Simulation summary

Ni2Ag2Cu2Al9 (P3m1, No. 156), point defect Mg_Cu (site 2 of 2), 1 of 6 replaced by HSE06 hybrid DFT -> density of states within about 0.4 eV of the Fermi energy 0.199 states/eV per atom
CuAl2-type Ta2Ni by optB88-vdW -> density of states within about 0.4 eV of the Fermi energy 0.951 states/eV per atom
La3CoAl3Sn2 (P31m, No. 157), point defect Va_Al⁰, 27 atoms/cell by HSE06 hybrid DFT -> density of states within about 0.4 eV of the Fermi energy 0.368 states/eV per atom
Ta3W4Cr (P4/mmm, No. 123) by SCAN+rVV10 -> density of states within about 0.4 eV of the Fermi energy 0.532 states/eV per atom
Sc3Cu4Si4 (C2/m, No. 12) by r2SCAN meta-GGA -> density of states within about 0.4 eV of the Fermi energy 0.237 states/eV per atom
Nb5MoC3N3 (P3m1) by HSE06 hybrid DFT -> density of states within about 0.4 eV of the Fermi energy 0.296 states/eV per atom
Au2In2BiSb (P-4m2, No. 115), point defect Va_In⁰ (site 1 of 2), 24 atoms/cell by DFT-LDA -> density of states within about 0.4 eV of the Fermi energy 0.404 states/eV per atom
Mo2CrRuN4 (P-3m1, No. 164), point defect C_N (next to 3 Mo and 3 Ru), 1 of 16 replaced by DFT (PBEsol) -> density of states within about 0.4 eV of the Fermi energy 0.629 states/eV per atom, near-E_F spin polarization 0.10 %, M_tot per cell 0.132 μB, largest local magnetic moment (spin contribution) 1.051 μB
ordered ScP0.5Sb0.5 (P4/mmm, No. 123) by r2SCAN+SOC -> density of states within about 0.4 eV of the Fermi energy 0.129 states/eV per atom
Cr (chromium metal) (Pm-3n, No. 223) by HISS -> density of states within about 0.4 eV of the Fermi energy 0.378 states/eV per atom
PdCuZn2 (P4/mmm), In substituting for Pd, 1 in 8 by DFT (PBEsol) -> density of states within about 0.4 eV of the Fermi energy 0.302 states/eV per atom
TaNbMoMn (P4mm, No. 99), point defect Fe_Mn, 1 of 8 replaced by HSE06 hybrid DFT -> density of states within about 0.4 eV of the Fermi energy 0.539 states/eV per atom
IrCo5Ni4 (P3m1, No. 156), point defect Pd_Ni (site 2 of 4), with 8.33% palladium by BEEF-vdW -> density of states within about 0.4 eV of the Fermi energy 1.203 states/eV per atom, near-E_F spin polarization -57.65 %, M_tot per cell 34.39 μB, largest local magnetic moment (spin contribution) 1.839 μB
WCr5 (P-1) by WC -> density of states within about 0.4 eV of the Fermi energy 0.781 states/eV per atom
LaNi4B (P-31m, No. 162) by DFT (PBEsol) -> density of states within about 0.4 eV of the Fermi energy 0.564 states/eV per atom
Fe3Ni (Pm-3n, No. 223) by DFT (PBEsol) -> density of states within about 0.4 eV of the Fermi energy 1.071 states/eV per atom, near-E_F spin polarization -39.18 %, largest local magnetic moment (spin contribution) 2.489 μB
Mg2Y3Sc (P4/mmm), neutral Y-on-Sc antisite, 54-atom cell by r2SCAN meta-GGA -> density of states within about 0.4 eV of the Fermi energy 1.243 states/eV per atom
LiSnS2 (R-3m, No. 166), point defect Li_i⁰, 28 atoms/cell by r2SCAN meta-GGA (remark: doubtful: the cells may differ in a second way, such as a distortion that only some of them made, so their differences needn't come from the stated change) -> density of states within about 0.4 eV of the Fermi energy 0.149 states/eV per atom
MgNi3 (P-4m2, No. 115), point defect Va_Ni⁰ (12-fold site), 24 atoms/cell by r2SCAN+rVV10 -> density of states within about 0.4 eV of the Fermi energy 1.132 states/eV per atom
Hf2CoNiSi4 (Pm, No. 6) by optB86b-vdW -> density of states within about 0.4 eV of the Fermi energy 0.350 states/eV per atom
Ti3Pt (Pm-3n), Lu substituting for Pt, 1 in 8 by HSE06 hybrid DFT -> density of states within about 0.4 eV of the Fermi energy 0.756 states/eV per atom
Ir2RhCo4Ni (P4/mmm, No. 123), point defect Rh_Ni⁰, 32 atoms/cell by r2SCAN meta-GGA -> density of states within about 0.4 eV of the Fermi energy 0.963 states/eV per atom, near-E_F spin polarization -41.75 %, M_tot per cell 46.41 μB, largest local magnetic moment (spin contribution) 2.170 μB
TiCo4Al5 (P4/mmm, No. 123), point defect Ti_Co⁰ (site 2 of 2), 40 atoms/cell by rVV10 -> density of states within about 0.4 eV of the Fermi energy 0.630 states/eV per atom
Zr2Pd9Ge (P4/mmm, No. 123), point defect Nb_Zr, 1 of 4 replaced by DFT (PBEsol) (remark: doubtful: the average over energy may be far from the value at the Fermi level itself, and can even change the other way) -> density of states within about 0.4 eV of the Fermi energy 0.348 states/eV per atom